DFT results

Zr₃Al [#221]
functional: r2SCAN
bulk modulus B0: 102 GPa